Calculations on the reaction in which H2O2 oxidises the Ge–Ge bond of the germanium model fragment GeH2(GeH3)-GeH3 in an aqueous medium (concerted oxidation with 6 additional explicit waters, etchant concentration 1 mol L⁻¹) with ωB97M-V/C-PCM//B3LYP-D4 (remark: this method missed its lab check; ωB97M-V's barriers for Ge and SiGe are far above those from measured etch rates) yield an effective activation Gibbs energy at 25 °C (maximum rise above the lowest preceding minimum, reactants included) of 184.8 kJ mol⁻¹ and a log10(k_Eyring/s⁻¹) per bond at 25 °C with 1 mol/L etchant of -19.6.

With ωB97M-V/C-PCM//B3LYP-D4, we obtain for Si–C bond scission by water in the low-k SiOCH cluster model Si(OSiH3)2(OH)–CH3 under aqueous conditions (3 further explicit waters, in pure water, an alternative to the lowest path found, dissociative path) (remark: this method missed its lab check; rough, as a constrained structure stands in for a saddle) an effective activation Gibbs energy at 25 °C (maximum rise above the lowest preceding minimum, reactants included) of 220.6 kJ mol⁻¹.

With LC-ωPBE-D3(BJ)/SMD//B3LYP-D4, we obtain for H3O⁺-mediated In–P bond hydrolysis in In(OH)2(H2O)–PH2 (InP cluster model) in aqueous solution (hydrolysis in 1 M etchant with 6 extra explicit solvent waters) (remark: this method missed its lab check; the metal has fewer neighbors than in many solids, so may react far more easily than its film; the metal may hold too few waters; ωB97M-V's barriers on metals are below measured ones) an effective activation Gibbs energy at 25 °C (maximum rise above the lowest preceding minimum, reactants included) of 65.0 kJ mol⁻¹ and a log10(k_Eyring/s⁻¹) per bond at 25 °C with 1 mol/L etchant of 1.4.

With ωB97M-V/SMD//B3LYP-D4, we obtain for the aqueous cleavage of the Si-N bond of Si(NHSiH3)2(OH)-NHSiH3 (a cluster model of silicon nitride) by F⁻ with NH4⁺ (3 further explicit waters, etchant at 1 mol/L, its parts already together, an alternative to the lowest path found, associative path) (remark: this method missed its lab check; ωB97M-V's Si-N barriers are far below those from measured etch rates) an effective activation Gibbs energy at 25 °C (maximum rise above the lowest preceding minimum, reactants included) of 46.8 kJ mol⁻¹.

Calculations on the aqueous-phase attack of the H2F3⁻ ion that cleaves the Si–N bond of Si(NH2)2(OH)-NH2 (a cluster representing silicon nitride) (3 added explicit waters, c(etchant) = 1 mol/L, associative path instead of the lowest path located) with LC-ωPBE-D3(BJ)/SMD//B3LYP-D4 (remark: this method missed its lab check; ωB97M-V's Si-N barriers are far below those from measured etch rates) yield an effective activation Gibbs energy at 25 °C (maximum rise above the lowest preceding minimum, reactants included) of 36.7 kJ mol⁻¹.

With PBE0-D3(BJ)/SMD//B3LYP-D4, we obtain for the aqueous reaction of water with the SiO2 model cluster Si(OSiH3)(OH)2-OSiH3 that breaks the Si–O bond (associative pathway in pure water, 6 extra explicit H2O) (remark: this method missed its lab check) an effective activation Gibbs energy at 25 °C (maximum rise above the lowest preceding minimum, reactants included) of 73.4 kJ mol⁻¹ and a log10 of the Eyring rate constant per bond (s⁻¹) in pure water at 25 °C of -0.1.

With ωB97M-V/C-PCM//B3LYP-D4, we obtain for breaking of the Hf–O bond of cluster Hf(OH)3–OZr(OH)3 (model of doped or mixed HfO2) by OH⁻ ions in water (hydrolysis in 1 M etchant with 3 extra explicit solvent waters) (remark: this method missed its lab check; the metal has fewer neighbors than in many solids, so may react far more easily than its film; the metal may hold too few waters; ωB97M-V's barriers on metals are below measured ones; forms with a further bridge, which can be much lower, were left out) an effective activation Gibbs energy at 25 °C (maximum rise above the lowest preceding minimum, reactants included) of 72.5 kJ mol⁻¹ and a log10(k_Eyring/s⁻¹) per bond at 25 °C with 1 mol/L etchant of 0.1.

With PBE0-D3(BJ)/SMD//B3LYP-D4, we obtain for the aqueous reaction of water with the InAs model cluster In(OH)2(H2O)-AsH2 that breaks the In–As bond (extra explicit H2O: 2, medium: pure water, reaction: hydrolysis) (remark: this method missed its lab check; the metal has fewer neighbors than in many solids, so may react far more easily than its film; the metal may hold too few waters; ωB97M-V's barriers on metals are below measured ones) an effective activation Gibbs energy at 25 °C (maximum rise above the lowest preceding minimum, reactants included) of 96.7 kJ mol⁻¹ and a log10 of the Eyring rate constant per bond (s⁻¹) in pure water at 25 °C of -4.2.

Calculations on the aqueous cleavage of the Si-O bond of SiF-O at a corner of the cube Si8O12, whose other corners bear H (a cluster model of SiO2) by HF2⁻ (plus 3 explicit H2O, etchant conc. 1 M, proceeding associatively) with ωB97M-V/SMD//B3LYP-D4 (remark: this method missed its lab check) yield an effective activation Gibbs energy at 25 °C (maximum rise above the lowest preceding minimum, reactants included) of 41.8 kJ mol⁻¹, a log10(k_Eyring/s⁻¹) per bond at 25 °C with 1 mol/L etchant of 5.5 and a log10 of the dilute-limit bimolecular TST rate constant per bond in M⁻¹ s⁻¹ at 25 °C of 5.5.

Calculations on the Si-Ge oxidation reaction of Si(OH)2F-GeH3 (a molecular model of SiGe) with aqueous peroxyacetic acid (3 extra explicit H2O, [etchant] = 1 M, multistep oxidation pathway) with r2SCAN-D4/SMD//B3LYP-D4 (remark: this method missed its lab check; ωB97M-V's barriers for Ge and SiGe are far above those from measured etch rates) yield an effective activation Gibbs energy at 25 °C (maximum rise above the lowest preceding minimum, reactants included) of 40.3 kJ mol⁻¹ and a log10(k_Eyring/s⁻¹) per bond at 25 °C with 1 mol/L etchant of 5.7.

With ωB97M-V/SMD//B3LYP-D4, we obtain for the aqueous cleavage of the Si-Si bond of Si(OH)-Si across the dimer of a nine-atom cage cut from Si(100) and capped with H (a cluster model of silicon) by F⁻ (plus 3 explicit H2O, etchant conc. 1 M, proceeding associatively) (remark: this method missed its lab check) an effective activation Gibbs energy at 25 °C (maximum rise above the lowest preceding minimum, reactants included) of 36.3 kJ mol⁻¹, a log10(k_Eyring/s⁻¹) per bond at 25 °C with 1 mol/L etchant of 6.4 and a log10 of the dilute-limit bimolecular TST rate constant per bond in M⁻¹ s⁻¹ at 25 °C of 6.4.

Calculations on the aqueous cleavage of the Si-O bond of Si(OH)3-OB(OH)3⁻ (a cluster model of borosilicate glass) by HF with HCl (3 extra explicit H2O, [preassociated etchant] = 1 M, associative mechanism) with LC-ωPBE-D3(BJ)/SMD//B3LYP-D4 (remark: this method missed its lab check) yield an effective activation Gibbs energy at 25 °C (maximum rise above the lowest preceding minimum, reactants included) of 45.6 kJ mol⁻¹ and a log10(k_Eyring/s⁻¹) per bond at 25 °C with 1 mol/L pre-associated etchant of 4.8.

Calculations on OH⁻ attack on an In(OH)2(H2O)-PH2 cluster representing InP with In–P bond rupture in aqueous medium (6 explicit H2O added, c(etchant) = 1 mol/L, alternative path other than the lowest found, hydrolysis) with PBE0-D3(BJ)/SMD//B3LYP-D4 (remark: this method missed its lab check; the metal has fewer neighbors than in many solids, so may react far more easily than its film; the metal may hold too few waters; ωB97M-V's barriers on metals are below measured ones) yield an effective activation Gibbs energy at 25 °C (maximum rise above the lowest preceding minimum, reactants included) of 108.3 kJ mol⁻¹.

Calculations on H2O2/F⁻ oxidation of the Ge-Ge bond in GeH(GeH3)(OH)-GeH3, a cluster model of germanium, in water (3 extra waters included explicitly, relative to the preassociated etchant at 1 M, single-step oxidation path) with PBE0-D3(BJ)/SMD//B3LYP-D4 (remark: this method missed its lab check; ωB97M-V's barriers for Ge and SiGe are far above those from measured etch rates) yield an effective activation Gibbs energy at 25 °C (maximum rise above the lowest preceding minimum, reactants included) of 131.3 kJ mol⁻¹ and a log10(k_Eyring/s⁻¹) per bond at 25 °C with 1 mol/L pre-associated etchant of -10.2.

Calculations on the aqueous cleavage of the Si-Ge bond of SiH2-Ge on an edge of a ten-atom cage cut from silicon and capped with H, as on a (100) face, with Si elsewhere (a cluster model of SiGe) by OH⁻ (direct reaction in 1 M etchant without forming an adduct, 3 extra explicit solvent waters) with ωB97M-V/C-PCM//B3LYP-D4 (remark: this method missed its lab check; ωB97M-V's barriers for Ge and SiGe are far above those from measured etch rates) yield an effective activation Gibbs energy at 25 °C (maximum rise above the lowest preceding minimum, reactants included) of 49.2 kJ mol⁻¹ and a log10(k_Eyring/s⁻¹) per bond at 25 °C with 1 mol/L etchant of 4.2.

Calculations on the aqueous cleavage of the Si-P bond of SiH2(OH)-PH2 (a cluster model of phosphorus-doped silicon) by acid hydrolysis with H3O⁺ (3 further explicit waters, etchant at 1 mol/L, direct path with no adduct) with r2SCAN-D4/SMD//B3LYP-D4 (remark: this method missed its lab check; probably too high, as the hydronium must stay beside the bond) yield an effective activation Gibbs energy at 25 °C (maximum rise above the lowest preceding minimum, reactants included) of 63.2 kJ mol⁻¹ and a log10(k_Eyring/s⁻¹) per bond at 25 °C with 1 mol/L etchant of 1.7.

Calculations on the aqueous oxidation of the Si-H bond of SiH2(CH3)-H (a cluster model of hydrogen-rich SiC or SiCO) by H2O2 (concerted oxidation with 3 additional explicit waters, etchant concentration 1 mol L⁻¹) with DLPNO-CCSD(T)/CBS//B3LYP-D4 plus ωB97M-V/SMD solvation (remark: this method missed its lab check) yield an effective activation Gibbs energy at 25 °C (maximum rise above the lowest preceding minimum, reactants included) of 147.5 kJ mol⁻¹ and a log10(k_Eyring/s⁻¹) per bond at 25 °C with 1 mol/L etchant of -13.0.

Calculations on NH3-facilitated water attack on cluster-modeled SnO2 (Sn(OH)3-OSn(OH)3) with Sn-O bond rupture in an aqueous medium (hydrolysis in 1 M etchant with 3 extra explicit solvent waters) with LC-ωPBE-D3(BJ)/SMD//B3LYP-D4 (remark: this method missed its lab check; the metal has fewer neighbors than in many solids, so may react far more easily than its film; the metal may hold too few waters; ωB97M-V's barriers on metals are below measured ones; forms with a further bridge, which can be much lower, were left out) yield an effective activation Gibbs energy at 25 °C (maximum rise above the lowest preceding minimum, reactants included) of 48.0 kJ mol⁻¹ and a log10(k_Eyring/s⁻¹) per bond at 25 °C with 1 mol/L etchant of 4.4.

Calculations on the attack of the HO2⁻ anion on the Si-N bond of the silicon nitride model cluster Si(NH2)F2-NHSiH3 in aqueous solution, cleaving it with the O-O bond of the anion preserved (plus 3 explicit H2O, etchant conc. 1 M, proceeding associatively) with LC-ωPBE-D3(BJ)/SMD//B3LYP-D4 (remark: this method missed its lab check; ωB97M-V's Si-N barriers are far below those from measured etch rates) yield an effective activation Gibbs energy at 25 °C (maximum rise above the lowest preceding minimum, reactants included) of 37.6 kJ mol⁻¹ and a log10(k_Eyring/s⁻¹) per bond at 25 °C with 1 mol/L etchant of 6.2.

With LC-ωPBE-D3(BJ)/SMD//B3LYP-D4, we obtain for silicon nitride Si-N scission by OH⁻ with N(CH3)4⁺ (aqueous, cluster model Si(OH)3-NHSi(OH)3) (3 extra explicit H2O, [preassociated etchant] = 1 M, associative mechanism) (remark: this method missed its lab check; ωB97M-V's Si-N barriers are far below those from measured etch rates) an effective activation Gibbs energy at 25 °C (maximum rise above the lowest preceding minimum, reactants included) of 53.4 kJ mol⁻¹ and a log10(k_Eyring/s⁻¹) per bond at 25 °C with 1 mol/L pre-associated etchant of 3.4.

With ωB97M-V/SMD//B3LYP-D4, we obtain for B–O cleavage of [BF3-OSiH3]⁻(aq) by OH⁻(aq) (borosilicate glass cluster model) (direct reaction in 1 M etchant without forming an adduct, 3 extra explicit solvent waters) (remark: this method missed its lab check; continuum solvation is poor at so high a charge) an effective activation Gibbs energy at 25 °C (maximum rise above the lowest preceding minimum, reactants included) of 190.5 kJ mol⁻¹, a log10(k_Eyring/s⁻¹) per bond at 25 °C with 1 mol/L etchant of -20.6 and a log10 of the dilute-limit bimolecular TST rate constant per bond in M⁻¹ s⁻¹ at 25 °C of -20.6.

Calculations on aqueous Hf-O scission with HF as the etching species (Hf(OH)3-OHf(OH)3 cluster for HfO2) (6 additional explicit waters, etchant concentration 1 mol/L, via initial coordination of the entering group to the metal) with ωB97M-V/C-PCM//B3LYP-D4 (remark: this method missed its lab check; the metal has fewer neighbors than in many solids, so may react far more easily than its film; the metal may hold too few waters; ωB97M-V's barriers on metals are below measured ones; forms with a further bridge, which can be much lower, were left out) yield an effective activation Gibbs energy at 25 °C (maximum rise above the lowest preceding minimum, reactants included) of 42.1 kJ mol⁻¹ and a log10(k_Eyring/s⁻¹) per bond at 25 °C with 1 mol/L etchant of 5.4.

With LC-ωPBE-D3(BJ)/SMD//B3LYP-D4, we obtain for the aqueous oxidation of the Si-Sb bond of Si(OH)3-SbH2 (a cluster model of antimony-doped silicon) by peracetic acid (3 further explicit waters, etchant at 1 mol/L, a second alternative to the lowest path found, multistep oxidation) (remark: this method missed its lab check; rough, as a constrained structure stands in for a saddle) an effective activation Gibbs energy at 25 °C (maximum rise above the lowest preceding minimum, reactants included) of 99.3 kJ mol⁻¹.

With ωB97M-V/SMD//B3LYP-D4, we obtain for the aqueous cleavage of the Si-Cl bond of Si(SiH3)3-Cl (a cluster model of silicon after a halogen's etch) by OH⁻ (2 further explicit waters, etchant at 1 mol/L, direct path with no adduct) (remark: this method missed its lab check; rough, as its top isn't a saddle) an effective activation Gibbs energy at 25 °C (maximum rise above the lowest preceding minimum, reactants included) of 32.7 kJ mol⁻¹, a log10(k_Eyring/s⁻¹) per bond at 25 °C with 1 mol/L etchant of 7.1 and a log10 of the dilute-limit bimolecular TST rate constant per bond in M⁻¹ s⁻¹ at 25 °C of 7.1.